First-principles data

crystal	system	method	remark	trap depth E_c − E_t (1+/1-) [eV]	trap level E_t − E_v (1+/1-) [eV]
O-site N dopant in low-density a-InGaZnO₄ (5.24 g/cc)	averaged across sites	DD-PBE0	a learned potential made the glass; not checked against measurements, and a related check on crystals missed	1.60	2.18